aluminum arsenide in F-43m, #216, As recoil, 144-atom simulation box at 0 K, 4 bonded Al neighbours, knock-on along [-0.2 -1 -0.57] at 29° to the direction towards one of them, Al atom 2.1 Å forward along the recoil axis and 1.2 Å off it by r2SCAN molecular dynamics -> highest kinetic energy reached by any atom except the primary knock-on atom after a recoil of 20.6 eV 5.7 eV, highest kinetic energy reached by any atom except the primary knock-on atom after a recoil of 24.8 eV 6.7 eV, highest kinetic energy reached by any atom except the primary knock-on atom after a recoil of 27.1 eV 7.2 eV, highest kinetic energy reached by any atom except the primary knock-on atom after a recoil of 29.7 eV 7.8 eV
aluminum fluoride, Al recoil, α-AlF₃, CN = 6 (F), 176 atoms, 0 K, knock-on along the Miller–Bravais direction [-0.28 1 -0.72 -0.28], 24° from the closest bond, miss distance 0.8 Å to the F atom 1.6 Å in front by r2SCAN molecular dynamics -> highest kinetic energy reached by any atom except the primary knock-on atom after a recoil of 42.8 eV 13.8 eV, highest kinetic energy reached by any atom except the primary knock-on atom after a recoil of 51.4 eV 16.1 eV, highest kinetic energy reached by any atom except the primary knock-on atom after a recoil of 61.6 eV 18.5 eV, highest kinetic energy reached by any atom except the primary knock-on atom after a recoil of 67.5 eV 19.9 eV, highest kinetic energy reached by any atom except the primary knock-on atom after a recoil of 74 eV 21.1 eV
gallium antimonide in F-43m, #216, Sb recoil, primary knock-on atom with 4 bonds to gallium, 0 K simulation cell of 144 atoms, launched roughly 3° off [100] and 52° from head-on toward a bonded neighbor, launch line passing 2.0 Å from the gallium atom 4.7 Å ahead by r2SCAN molecular dynamics -> highest kinetic energy reached by any atom except the primary knock-on atom after a recoil of 6.91 eV 0.8 eV, highest kinetic energy reached by any atom except the primary knock-on atom after a recoil of 8.29 eV 1.2 eV, highest kinetic energy reached by any atom except the primary knock-on atom after a recoil of 9.95 eV 1.5 eV, highest kinetic energy reached by any atom except the primary knock-on atom after a recoil of 11.9 eV 2.7 eV, highest kinetic energy reached by any atom except the primary knock-on atom after a recoil of 13.1 eV 2.3 eV, highest kinetic energy reached by any atom except the primary knock-on atom after a recoil of 14.3 eV 1.2 eV
boron nitride in F-43m, #216, B recoil, struck atom coordinated to 4 N, 184 atoms per cell, 0 K, momentum transfer along [-1 1 0.2], 43° off the direction to a bonded atom, B lying 2.5 Å downrange at a lateral offset of 0.3 Å by r2SCAN molecular dynamics -> highest kinetic energy reached by any atom except the primary knock-on atom after a recoil of 11.9 eV 1.6 eV, highest kinetic energy reached by any atom except the primary knock-on atom after a recoil of 14.3 eV 1.8 eV, highest kinetic energy reached by any atom except the primary knock-on atom after a recoil of 17.2 eV 2.1 eV, highest kinetic energy reached by any atom except the primary knock-on atom after a recoil of 20.6 eV 5.6 eV, highest kinetic energy reached by any atom except the primary knock-on atom after a recoil of 24.8 eV 4.1 eV, highest kinetic energy reached by any atom except the primary knock-on atom after a recoil of 27.1 eV 3.4 eV
IGZO, O recoil, layered Ga/Zn-ordered structure (b < a < c), PKA bonded to 2 Ga and 2 Zn, 182-atom supercell at 0 K, recoil along [0.54 1 0.46], 52° from aiming at a bonded neighbour, passing 1.1 Å from the In atom 4.6 Å ahead by r2SCAN molecular dynamics (remark: may be off, as a trajectory didn't conserve energy well) -> highest kinetic energy reached by any atom except the primary knock-on atom after a recoil of 14.3 eV 0.8 eV
alumina, Al recoil, corundum phase, 190 atoms, 0 K, recoil atom 6-fold coordinated by O, initial velocity at ≈3° to [000-1] and 61° to the vector toward a coordinating atom, along a line passing 0.2 Å from the Al atom 3.8 Å in front by r2SCAN molecular dynamics -> highest kinetic energy reached by any atom except the primary knock-on atom after a recoil of 14.3 eV 2.0 eV, highest kinetic energy reached by any atom except the primary knock-on atom after a recoil of 15.7 eV 2.4 eV, highest kinetic energy reached by any atom except the primary knock-on atom after a recoil of 17.2 eV 2.9 eV, highest kinetic energy reached by any atom except the primary knock-on atom after a recoil of 20.6 eV 4.1 eV, highest kinetic energy reached by any atom except the primary knock-on atom after a recoil of 24.8 eV 5.9 eV, highest kinetic energy reached by any atom except the primary knock-on atom after a recoil of 29.7 eV 8.2 eV
gallium phosphide in F-43m, #216, Ga recoil, struck atom coordinated to 4 P, 144 atoms per cell, 0 K, momentum transfer along [0.27 -0.77 1], 48° off the direction to a bonded atom, Ga lying 3.8 Å downrange at a lateral offset of 0.9 Å by r2SCAN molecular dynamics -> highest kinetic energy reached by any atom except the primary knock-on atom after a recoil of 6.91 eV 1.4 eV, highest kinetic energy reached by any atom except the primary knock-on atom after a recoil of 8.29 eV 1.7 eV, highest kinetic energy reached by any atom except the primary knock-on atom after a recoil of 9.95 eV 2.2 eV, highest kinetic energy reached by any atom except the primary knock-on atom after a recoil of 11.9 eV 2.7 eV, highest kinetic energy reached by any atom except the primary knock-on atom after a recoil of 13.1 eV 1.1 eV, highest kinetic energy reached by any atom except the primary knock-on atom after a recoil of 14.3 eV 1.2 eV